Calculated properties

the reaction Rh(acac)(CO)2* → Rh(CH3C(O)CHC(CH2)O)(CO)2* + H* on Rh(111) precovered with 15.9 Zn per nm², 1.57 nm² cell, acac: acetylacetonate; harmonic transition-state theory on RPBE//rev-vdW-DF2 (remark: may be too fast, as any rise to the separated fragments isn't counted); log10 of the reaction probability per collision from the gas (300 °C): -26.7